Simulation summary

[r2SCAN] Nd2Co3Al9 (space group Cmcm): cell volume per atom = 16.1 A^3/atom